First-principles data

compound, space group, system, theory, remark, result
TlGaCl₆, "C2, no. 5", -, r2SCAN, doubtful: it includes the strain energy of another functional's geometry, ΔEf -1.06 eV atom⁻¹
CoPtNi₂Si₄, "I4mm, no. 107", lattice parameters set to CoPtNi₂Al₄ values, PBEsol, -, K0 150 GPa
Cs₃KAg₂As₂, "Pm, no. 6", -, LDA, -, directionally averaged hole effective mass (harmonic mean) 1.764 mₑ
Pt₃Co₅Pd₂, "P3m1, no. 156", lattice parameters set to Fe₃Co₅Pd₂ values, r2SCAN, -, calculated band gap 0.00 eV
C₇H₄BrNS, "P2₁, no. 4", P = 1.5 GPa, r²SCAN+D3(BJ), -, average electron effective mass 1.81 mₑ
Ru₃Ni₂Cu, "P4mm, no. 99", "biaxial ε∥ = -0.75%, (001) plane", PET-OMAD-S (machine-learned potential), -, atomic volume 12.1 Å^3/atom
B2 AgSc, "Pm3̄m, no. 221", "biaxial ε∥ = +1%, (001) plane", r2SCAN, -, calculated band gap 0.00 eV
Rh₄CoSi₂, "R3̄m, no. 166", -, LDA+SOC, -, total magnetic moment per atom 0.31 Bohr magnetons per atom